We ran r²SCAN on HSE06 geometries on substitutional niobium (Nb$_{C}$) in diamond (carbon) (charge 0, spin 1/2, about D2d symmetry, nucleus: Nb with 12 C at 1.89 to 2.59 Å, part of the defect and with the most spin) (remark: not checked against measurements) and found that its ⁹³Nb quadrupolar coupling constant (C$_Q$) is -51.1 MHz.

When a niobium substitutional on gallium (Nb$_{Ga}$) in zinc blende gallium phosphide (F$\bar{4}$3m, cubic) (charge +1, spin 1/2, about D2d symmetry, nucleus: Nb with 4 P at 2.42 Å, part of the defect and with the most spin) is calculated with HSE06 (remark: not checked against measurements), the ⁹³Nb quadrupolar coupling constant (C$_Q$) is -48.6 MHz and the asymmetry parameter η is 0.00.

When a hydrogen–niobium defect pair (H$_{i}$–Nb$_{Zr}$) in baddeleyite (zirconia) (charge +1, spin 1/2, about C1 symmetry, nucleus: Nb with 7 O at 2.05 to 2.21 Å and 1 H at 2.34 Å, part of the defect and with the most spin) is calculated with PBEsol on HSE06 geometries (remark: not checked against measurements), the ⁹³Nb quadrupolar coupling constant (C$_Q$) is -72.0 MHz.

We ran r²SCAN on HSE06 geometries on a scandium–niobium defect pair (Sc$_{Hf}$–Nb$_{Hf}$) in m-hafnium oxide (charge +1, spin 1/2, about C1 symmetry, nucleus: Nb with 7 O at 1.88 to 2.28 Å, part of the defect, 4.27 Å from the atom with the most spin) (remark: not checked against measurements) and found that its ⁹³Nb quadrupolar coupling constant (C$_Q$) is -54.2 MHz.